Task: estimate the MACE-MPA-0 (machine-learned potential) result for ordered Hf$_{0.25}$Zr$_{0.25}$Ti$_{0.5}$O$_{2}$ (I$\bar{4}$).
Answer: volume 11 Å^3/atom